DFT results

## YbRhO3 in Cmcm
hybrid DFT (HSE06) results
calculated direct gap Eg^dir: 2.97 eV

## AuCuRhMg in Pmmm, no. 47
DFT (r2SCAN) results
EFG tensor eigenvalue Vzz for Mg: 1.06 ×10²¹ V/m²
quadrupole asymmetry parameter for magnesium: 0.18
abs(CQ) for Mg: 5.09 MHz
position of the highest-frequency peak in the magnesium NQR spectrum: 1.52 MHz
EFG tensor eigenvalue Vzz for Rh: -3.64 ×10²¹ V/m²
quadrupole asymmetry parameter for rhodium: 0.36

## silicon disulfide in Pna21, no. 33
DFT (r2SCAN) results
elastic tensor component C44: 33.6 GPa
elastic tensor component C55: 14.9 GPa
elastic tensor component C66: 33.5 GPa

## Rb3ScPu2Te6 in C2/m
r²SCAN+rVV10 shifted to the HSE06 gap results
calculated E_onset − Eg: 0.37 eV
direct absorption onset at α = 10 μm⁻¹: 2.98 eV
α at 589 nm (direct transitions only): 0.29 per μm
ideal solar cell efficiency for a 0.5 μm thick absorber with direct absorption only: 14.2 %

## C8H6AgF6N4P in Fdd2, no. 43
r²SCAN+rVV10 shifted to the HSE06 gap results
n∞: 1.70
optical permittivity ε_opt: 2.90
n(589 nm): 1.75
long-wavelength refractive-index anisotropy: 0.236
birefringence Δn at 589 nm: 0.261
reciprocal dispersive power: 21

## Pt4Rh in R-3m, no. 166
DFT (r2SCAN) results
plasma energy: 6.82 eV
r.m.s. Fermi speed: 4.67 ×10⁵ m/s
ρλ: 5.64 ×10⁻¹⁶ Ω m²
lowest free-carrier plasma energy: 5.18 eV
largest principal value of ωp: 7.50 eV
figure of merit ρλ along the optimal transport axis: 4.61 ×10⁻¹⁶ Ω m²

## CdBeSi2As4 in I-4, no. 82
hybrid DFT (HSE06) results
calculated VBM–CBM gap: 1.8 eV

## TaOsSb in F-43m
DFT (r2SCAN) results
elastic tensor component C11: 312 GPa
elastic tensor component C12: 152 GPa
elastic tensor component C44: 86.6 GPa

## holmium gallium garnet in Ia-3d, no. 230
DFT (r2SCAN) results
electron DOS mass mde: 0.33 m_e
effective conduction band density of states (300 K): 4.8e+18 per cm³
energy separation between the two lowest conduction bands: 1.26 eV
mh: 5.5 m_e
m*_DOS,h: 14 m_e
effective density of states in the valence band at room temperature: 1.3e+21 per cm³

## Sn2Ag6Ba in P4/mmm, no. 123
DFT (r2SCAN) results
DOS at EF: 0.29 per eV per atom

## RhPdZn2 in P4/mmm
DFT (r2SCAN) results
formation energy from the elements: -0.6 eV atom⁻¹

## Dy3Si2O6Cl5 in C2/m, no. 12
DFT (r2SCAN) results
bulk modulus B0: 61 GPa

## ZnNi2Ta in Fm-3m, no. 225
DFT (r2SCAN) results
imaginary part of the interband dielectric function at 0.5 eV: 58
imaginary part of the interband dielectric function at 0.75 eV: 51
imaginary part of the interband dielectric function at 1 eV: 25
imaginary part of the interband dielectric function at 1.25 eV: 14
imaginary part of the interband dielectric function at 1.5 eV: 12
imaginary part of the interband dielectric function at 2 eV: 20

## calcium lanthanum sulfide in I-42d, no. 122
DFT (r2SCAN) results
∂Eg/∂p: -42.0 meV/GPa
calculated change in band gap per unit volumetric strain: 2.81 eV
calculated aV (lowest direct gap): 1.77 eV
modulus of hydrostatic compression: 67.0 GPa

## K3Li2Ba3Al4O20B6F in P-62c, no. 190
DFT (r2SCAN) results
abs(CQ) for Li: 0.046 MHz
position of the highest-frequency peak in the lithium NQR spectrum: 0.023 MHz
EFG tensor eigenvalue Vzz for Ba: -12.1 ×10²¹ V/m²
quadrupole asymmetry parameter for barium: 0.98
abs(CQ) for Ba: 69.0 MHz
position of the highest-frequency peak in the barium NQR spectrum: 39.7 MHz

## Bi2Pd3Se in C2/c, no. 15
DFT (r2SCAN) results
distance between the nearest palladium and selenium atoms: 2.62 Å
distance between the nearest palladium and bismuth atoms: 2.80 Å

## Ge2SeS in R3m, no. 160
r²SCAN+rVV10 results
EFG tensor eigenvalue Vzz for Se: -3.88 ×10²¹ V/m²
quadrupole asymmetry parameter for selenium: 0.00
EFG tensor eigenvalue Vzz for S: -4.93 ×10²¹ V/m²
quadrupole asymmetry parameter for sulfur: 0.00
abs(CQ) for S: 8.28 MHz
position of the highest-frequency peak in the sulfur NQR spectrum: 4.14 MHz

## Co4Hf2ScSi4 in Immm, no. 71
DFT (r2SCAN) results
Si 3p electron count per atom (filled states): 3.1
occupied Si 3p band center relative to the Fermi level: -3.66 eV

## C22H22CoN8O6S2 in P-1, no. 2
r²SCAN+rVV10 results
elastic tensor component C24: 3.0 GPa
elastic tensor component C25: -2.6 GPa
elastic tensor component C26: 4.0 GPa
elastic tensor component C34: -1.6 GPa
elastic tensor component C35: 1.8 GPa
elastic tensor component C36: -0.2 GPa

## CuFeLa2N in P4/mmm, no. 123
DFT (r2SCAN) results
reflectance at a wavelength of 450 nm: 47 %
reflectance at a wavelength of 550 nm: 47 %
reflectance at a wavelength of 633 nm: 46 %
reflectance at a wavelength of 650 nm: 47 %

## RhCaAs2 in P4/nmm, no. 129
DFT (r2SCAN) results
partial DOS of Ca 3d states at EF per eV and Ca atom: 0.30
partial DOS of Rh 4d states at EF per eV and Rh atom: 0.78
partial DOS of As 4s states at EF per eV and As atom: 0.022
partial DOS of As 4p states at EF per eV and As atom: 0.41

## CaGdCuTe3 in Cmcm
r²SCAN+rVV10 results
distance between the nearest copper and tellurium atoms: 2.62 Å
distance between the nearest gadolinium and tellurium atoms: 3.07 Å
distance between the nearest calcium and tellurium atoms: 3.22 Å

## MnLi2Ge3O8 in R-3m, no. 166
r²SCAN+U results
O 2p electron count per atom (filled states): 5.1
occupied O 2p band center relative to the valence band maximum: -4.38 eV

## Ga2Pd4Li3 in P-3m1, no. 164
DFT (r2SCAN) results
Pd 4d electron count per atom (filled states): 9.4
occupied Pd 4d band center relative to the Fermi level: -3.17 eV
Ga 4s electron count per atom (filled states): 1.2
occupied Ga 4s band center relative to the Fermi level: -6.87 eV
Ga 4p electron count per atom (filled states): 2.3
occupied Ga 4p band center relative to the Fermi level: -3.26 eV